Computed values

With r2SCAN, we obtain for an O vacancy in an Mo(110)/monoclinic HfO$_{2}$(010)/Mo(110) stack (interface 2, m-HfO$_{2}$ side, 9.6 Å from the electrode's surface plane, site bonded to 3 Hf, 9.4×10¹³ /cm²) (remark: one site in one model; not checked against measurements) a formation energy with the electron reservoir at the electrode Fermi level and O$_{2}$ molecules as the atomic reservoir of 6.85 eV, an O scavenging energy with the electrode interior taking up this site's O interstitially (negative = energy gain) of 6.08 eV and an energy to move O from this site to the nearer interface (negative if favorable) of 1.93 eV.

Calculations on an O vacancy in a stack of amorphous ZrO2 between TiN(001) electrodes with 5.2 more O per nm² (7.3 Å from the electrode's outer plane at interface 2, in the amorphous ZrO2, at a site bonded to 3 Zr, 8.6×10¹³ per cm²) with r2SCAN (remark: one site in one model; the defect moves or rebonds away from this site; includes another atom's leaving its site; only metastable here; includes a wider rearrangement of the stack; a lone defect's would differ; not checked against measurements) yield a formation energy with the electron reservoir at the electrode Fermi level and O$_{2}$ molecules as the atomic reservoir of 2.94 eV, an E(O in the electrode on an inner N site, that N displaced towards or into the interface) − E(O at this site) of 2.74 eV, a ΔE$_{scav}$ for O from this site into a N vacancy already present in the electrode (< 0 favourable) of -1.80 eV and an energy to move O from this site to the nearer interface (negative if favorable) of 1.31 eV.

With HSE06, we obtain for interstitial O in a stack of orthorhombic Hf0.5Zr0.5O2 between TiN(111) electrodes with 5.6 more O per nm² (2.6 Å inside the electrode from interface 1, 6.3×10¹³ per cm²) (remark: one site in one model; run without spin; not checked against measurements) a formation energy with the electron reservoir at the electrode Fermi level and O$_{2}$ molecules as the atomic reservoir of 1.08 eV.

Calculations on O on C's site in a stack of monoclinic HfO$_{2}$(001) between TaC(001) electrodes (located in the electrode at a distance of 4.4 Å from interface #1, CN = 6 (Ta), areal concentration 7.5×10¹³ cm⁻²) with PBEsol (remark: one site in one model; not checked against measurements) yield a formation energy at the electrode's Fermi level (against O2 molecules and graphite) of -2.52 eV.

With PBEsol, we obtain for oxygen vacancy defect in an amorphous SiO$_{2}$ capacitor with top and bottom TaN(001) electrodes and 4.0 more oxygen atoms per nm² (interface #2, 2.0 Å from the electrode's outermost atomic layer, first shell of 1 Si and 1 Ta, 8.0×10¹³/cm²) (remark: one site in one model; not checked against measurements) a formation energy with the electron reservoir at the electrode Fermi level and O$_{2}$ molecules as the atomic reservoir of 5.27 eV and an energy to move O from this site to the nearer interface (negative if favorable) of 1.84 eV.

Calculations on substitutional O on the N site in the TiN(001)/m-HfO$_{2}$(010)/TiN(001) metal–insulator–metal stack (outermost electrode layer at interface 1, site coordinated by 5 Ti, 9.4×10¹³ cm⁻²) with HSE06 (remark: one site in one model; not checked against measurements) yield a defect formation energy, E$_{F}$ set by the metal electrode, μ from the total energies of the O$_{2}$ and N$_{2}$ molecules of -2.00 eV.

With r2SCAN, we obtain for O on N's site in a stack of amorphous HfO2 between TaN(001) electrodes (4.5 Å inside the electrode from interface 1, at a site bonded to 6 Ta, 8.0×10¹³ per cm²) (remark: one site in one model; not checked against measurements) a defect formation energy, E$_{F}$ set by the metal electrode, μ from the total energies of the O$_{2}$ and N$_{2}$ molecules of -0.89 eV.

Calculations on an O vacancy in a stack of monoclinic HfO2(010) between W(110) electrodes with 5.6 more O per nm² (3.9 Å from the electrode's outer plane at interface 1, in the monoclinic HfO2, at a site bonded to 3 Hf, 9.4×10¹³ per cm²) with r2SCAN (remark: one site in one model; includes a wider rearrangement of the stack; not checked against measurements) yield a formation energy with the electron reservoir at the electrode Fermi level and O$_{2}$ molecules as the atomic reservoir of 5.84 eV, an O scavenging energy with the electrode interior taking up this site's O interstitially (negative = energy gain) of 6.00 eV and an energy to move O from this site to the nearer interface (negative if favorable) of 1.78 eV.

With PBEsol, we obtain for an O vacancy in a stack of amorphous Ta2O5 between TiN(001) electrodes with 5.2 more O per nm² (2.0 Å from the electrode's outer plane at interface 1, at a site bonded to 1 Ta + 1 Ti, 8.6×10¹³ per cm²) (remark: one site in one model; not checked against measurements) a formation energy with the electron reservoir at the electrode Fermi level and O$_{2}$ molecules as the atomic reservoir of 3.66 eV, an E(O in the electrode on an inner N site, that N displaced towards or into the interface) − E(O at this site) of 3.65 eV, a ΔE$_{scav}$ for O from this site into a N vacancy already present in the electrode (< 0 favourable) of -0.71 eV and an energy to move O from this site to the nearer interface (negative if favorable) of 2.42 eV.

Calculations on H interstitial in a Pt(111)/monoclinic HfO$_{2}$(010)/Pt(111) stack (within the electrode, d = 3.8 Å from interface 1, 9.4×10¹³ cm^-2) with PBEsol (remark: one site in one model; only metastable here; not checked against measurements) yield a formation energy with the electron reservoir at the electrode Fermi level and H$_{2}$ molecules as the atomic reservoir of 0.23 eV.

With r2SCAN, we obtain for a Ru vacancy in a stack of amorphous SiO2 between Ru(0001) electrodes with 1.1 more O per nm² (at interface 1, in the electrode monolayer next to the oxide, with 1 O–defect and 9 Ru–defect bonds, 10.5×10¹³ cm⁻²) (remark: one site in one model; not checked against measurements) a formation energy at the electrode's Fermi level (against hcp Ru) of 1.09 eV.

With PBEsol, we obtain for an O vacancy in an a-Al$_{2}$O$_{3}$ stack contacted on both sides by TiN(001) electrodes (interface #2, 2.0 Å from the electrode's outermost atomic layer, first shell of 2 Al and 1 Ti, 8.6×10¹³/cm²) (remark: one site in one model; not checked against measurements) a formation energy with the electron reservoir at the electrode Fermi level and O$_{2}$ molecules as the atomic reservoir of 5.62 eV, an E(O in the electrode on an inner N site, that N displaced towards or into the interface) − E(O at this site) of 6.79 eV, a ΔE$_{scav}$ for O from this site into a N vacancy already present in the electrode (< 0 favourable) of 1.32 eV and an energy to move O from this site to the nearer interface (negative if favorable) of 1.89 eV.

Calculations on interstitial nitrogen in a stack of amorphous Al$_{2}$O$_{3}$ sandwiched between Ru(0001) electrodes (at interface 1, 1.1 Å away from the last atomic plane of the electrode, 10.5×10¹³ cm⁻²) with r2SCAN (remark: one site in one model; not checked against measurements) yield a formation energy with the electron reservoir at the electrode Fermi level and N$_{2}$ molecules as the atomic reservoir of -1.03 eV.

With r2SCAN, we obtain for interstitial hydrogen in a stack of amorphous HfO$_{2}$ sandwiched between Ru(0001) electrodes (at interface 1, 1.1 Å away from the last atomic plane of the electrode, 10.5×10¹³ cm⁻²) (remark: one site in one model; not checked against measurements) a formation energy with the electron reservoir at the electrode Fermi level and H$_{2}$ molecules as the atomic reservoir of -0.50 eV.

With LAK, we obtain for a vacancy on an O site in an Mo(110)/a-Al$_{2}$O$_{3}$/Mo(110) stack enriched by 6.2 O atoms per square nanometre (interface #2, 1.2 Å from the electrode's outermost atomic layer, first shell of 1 Al and 3 Mo, 8.9×10¹³/cm²) (remark: one site in one model; not checked against measurements) a formation energy with the electron reservoir at the electrode Fermi level and O$_{2}$ molecules as the atomic reservoir of 4.17 eV, an O scavenging energy with the electrode interior taking up this site's O interstitially (negative = energy gain) of 3.15 eV and an energy to move O from this site to the nearer interface (negative if favorable) of 0.11 eV.

With HSE06, we obtain for interstitial hydrogen in an m-HfO$_{2}$(001) stack contacted on both sides by Ti$_{3}$AlC(001) electrodes (interface 1, 8.5 Å between the defect and the outermost electrode plane, in m-phase HfO$_{2}$, 7.5·10¹³ cm⁻²) (remark: one site in one model; run without spin; only one void was searched; not checked against measurements) a formation energy with the electron reservoir at the electrode Fermi level and H$_{2}$ molecules as the atomic reservoir of 0.48 eV.

With PBEsol, we obtain for a vacancy on an O site in an W(110)/a-Al$_{2}$O$_{3}$/W(110) stack enriched by 6.2 O atoms per square nanometre (interface #1, 1.3 Å from the electrode's outermost atomic layer, first shell of 1 Al and 3 W, 8.8×10¹³/cm²) (remark: one site in one model; includes a wider rearrangement of the stack; not checked against measurements) a formation energy with the electron reservoir at the electrode Fermi level and O$_{2}$ molecules as the atomic reservoir of 4.14 eV, an O scavenging energy with the electrode interior taking up this site's O interstitially (negative = energy gain) of 4.30 eV and an energy to move O from this site to the nearer interface (negative if favorable) of -0.23 eV.

Calculations on oxygen vacancy defect in an amorphous ZrO$_{2}$ capacitor with top and bottom Pt(111) electrodes (interface #1, 2.1 Å from the electrode's outermost atomic layer, first shell of 1 Pt and 3 Zr, 9.9×10¹³/cm²) with PBEsol (remark: one site in one model; includes a wider rearrangement of the stack; not checked against measurements) yield a formation energy with the electron reservoir at the electrode Fermi level and O$_{2}$ molecules as the atomic reservoir of 1.98 eV, an O scavenging energy with the electrode interior taking up this site's O interstitially (negative = energy gain) of 3.05 eV and an energy to move O from this site to the nearer interface (negative if favorable) of 0.41 eV.

With r2SCAN, we obtain for Al on Si's site in a stack of amorphous SiO2 between Mo(110) electrodes with 1.8 more O per nm² (9.2 Å from the electrode's outer plane at interface 1, in the amorphous SiO2, at a site bonded to 4 O, 8.9×10¹³ per cm²) (remark: one site in one model; includes a wider rearrangement of the stack; a lone defect's would differ; not checked against measurements) a formation energy at the electrode's Fermi level (against fcc Al and Si) of 0.17 eV.

With PBEsol, we obtain for interstitial F in a stack of amorphous SiO$_{2}$ between TiN(001) electrodes with 1.7 extra O per nm² (at interface 1, 2.0 Å away from the last atomic plane of the electrode, 8.6×10¹³ cm⁻²) (remark: one site in one model; not checked against measurements) a formation energy with the electron reservoir at the electrode Fermi level and F$_{2}$ molecules as the atomic reservoir of -4.58 eV.